According to harmonic transition-state theory on RPBE//rev-vdW-DF2, Ir–Cl bond scission in IrCl* to give Ir* and Cl* on O-modified Ir(111) (9.7 O adatoms per nm²) (1.03 nm² cell) (remark: the layer rearranges into a higher form than its reference, and a lower one may exist; the barrier may be too high, as the path starts above the reactants' lowest state; the saddle has no imaginary mode on a rigid slab; the search may have missed a lower arrangement of the layer) has a decadic logarithm of the forward rate coefficient in s⁻¹ at 200 °C of -15.5, a decadic logarithm of the forward rate coefficient in s⁻¹ at 300 °C of -10.7, a decadic logarithm of the forward rate coefficient in s⁻¹ at 400 °C of -7.2 and a log10(k_rev/s⁻¹) at 300 °C, per site at unit coverages of -2.7.
According to LDA on r²SCAN geometries, slip by 1/3[-12-10] on (10-10) in Ti [P63/mmc] (under 2% tensile biaxial strain in the plane) (remark: not checked against measurements) has an unstable SFE with out-of-plane relaxation only of 338 mJ/m².
According to harmonic transition-state theory on r²SCAN+rVV10//rev-vdW-DF2, the reaction HiPr-amd* → iPr-amd* + H* on Al/Ni-terminated NiAl(110) (HiPr-amd: N,N'-diisopropylacetamidine, iPr-amd: N,N'-diisopropylacetamidinate) (remark: the same calculation in rev-vdW-DF2 missed its lab check on barriers) has a decadic logarithm of the forward rate coefficient in s⁻¹ at 200 °C of 8.2, a decadic logarithm of the forward rate coefficient in s⁻¹ at 300 °C of 8.9, a decadic logarithm of the forward rate coefficient in s⁻¹ at 400 °C of 9.4, a log10(k_rev/s⁻¹) at 300 °C, per site at unit coverages of 5.1 and a log10 of the reaction probability per gas-surface collision at 300 °C of 0.0.
At the r²SCAN+rVV10//rev-vdW-DF2 level, Ru(C2H5)Cp(CO)2 adsorbed on Ru(0001) precovered with 10.1 H per nm² (1.59 nm² cell) (remark: the same calculation in rev-vdW-DF2 missed its lab check on clean surfaces; the search may have missed a lower arrangement of the layer) shows an adsorption energy E_ads (negative = bound) of -2.92 eV and a ΔE_ads relative to the clean surface (positive = weaker adsorption) of 0.40 eV.
According to r²SCAN-D4//ωB97X-D3(BJ), electron-impact cracking of NiF(OH) gas to NiF⁺ + OH + 2e⁻ (remark: not checked against measurements) has a thermochemical reaction threshold ΔE(0 K) of 13.51 eV.
At the CCSD(T)//ωB97X-D3(BJ) level, the gas-phase ligand exchange Ni(CH2CHCH2)Cp + AlCl3 → NiCpCl + Al(CH2CHCH2)Cl2 (remark: not checked against measurements; a large T1 diagnostic) shows an enthalpy of reaction at 298 K of 123.6 kJ/mol.
At the ωB97M-V/SMD//B3LYP-D4 level, the aqueous cleavage of the Si-Si bond of Si(SiH3)(NH2)(OH)-SiH3 (a cluster model of silicon with nitrogen) by water (3 further explicit waters, in pure water, associative path) (remark: this method missed its lab check) shows a gas-phase electronic energy component of the Gibbs free energy of activation at 25 °C of 53.3 kJ/mol, a solvation contribution to the Gibbs free energy of activation (implicit solvent, 25 °C) of -34.2 kJ/mol, a ZPE correction to the activation free energy at 25 °C of 5.8 kJ/mol, a thermal enthalpy contribution to ΔG‡ at 25 °C of -4.0 kJ/mol and a contribution of the entropy of activation to ΔG‡ at 25 °C (−TΔS‡) of 51.8 kJ/mol.
According to RPBE//r²SCAN+rVV10, the reaction Hf(NEtMe)4 → Hf(NEtMe)3* + NEtMe* (dissociative adsorption) on clean alpha-Al2O3 (0001) (1.37 nm² cell) (remark: r2SCAN+rVV10 missed its lab check on barriers; the saddle may be that of another motion) has an activation barrier relative to the adsorbed state of 0.45 eV, a ΔE‡ measured from the infinitely separated reactants of -1.91 eV and an Ea,rev of 0.24 eV.
At the scalar-relativistic ωB97M-V level, an isolated pair of neutral C and Hg atoms (lowest electronic state found, relative to the separate atoms) (remark: not checked against measurements) shows an interaction energy ΔE_int at 0.2 Å of 7571.6 eV, an interaction energy ΔE_int at 0.25 Å of 4687.7 eV, an interaction energy ΔE_int at 0.3 Å of 3074.3 eV, an interaction energy ΔE_int at 0.35 Å of 2077.8 eV, an interaction energy ΔE_int at 0.4 Å of 1450.4 eV and an interaction energy ΔE_int at 0.45 Å of 1045.4 eV.
At the transition-state theory on rev-vdW-DF2//r²SCAN+rVV10 level, tetrakis(dimethylamido)hafnium adsorbed on a full inhibitor layer of bis(dimethylamino)dimethylsilane (bound by SiMe2(NMe2)2 + H* → SiC4H12N* + C2H7N; 2.1 per nm²), less one molecule per cell, on OH-terminated amorphous SiO2 (4.1 OH nm⁻²) (1.45 nm² cell) (remark: not checked against measurements; one patch of a glass that a learned potential made; the reference layer relaxed to a lower form; the slab has a lower form; with estimated vibrations) shows a log10[k_des,mol (s⁻¹)] at 150 °C of 12.4.
According to LAK ΔSCF on r²SCAN geometries, an In atom (with a share of the trapped electrons; neighbours O at 2.09, 2.12 and 2.19 Å; nearest metal Zn at 2.65 Å; 1.49 Å from the defect) at an O vacancy (charge 0; the missing O was bonded to 1 In and 3 Zn; nearest metals In at 1.5 Å, Zn at 2.0 Å, Zn at 2.1 Å, Zn at 2.2 Å and Ga at 3.9 Å) in InGaZnO4 in the amorphous phase (remark: not checked against measurements; a learned potential made the glass) has an In 3d chemical shift in binding energy, referenced to the average of all In sites in the defect-free film of -0.29 eV.
At the r2SCAN meta-GGA level, F_O in amorphous In-Ga-Zn-O (In:Ga:Zn = 10:1:1) (at an O site originally bonded to In at 2.09 Å, In at 2.15 Å, In at 2.18 Å) (remark: a learned potential made the glass; not checked against measurements; one site in one model) shows a reaction energy for filling the oxygen vacancy with ½F2 (charge state 0 → +1, Fermi level at the CBM, negative if favorable) of -5.08 eV and a reaction energy for filling the oxygen vacancy with ½F2 (charge state +2 → +1, Fermi level at the CBM, negative if favorable) of -4.45 eV.